compound  symmetry  functional  N(EF) [per eV per atom]
V3Se4  C2/m, no. 12  r2SCAN  0.11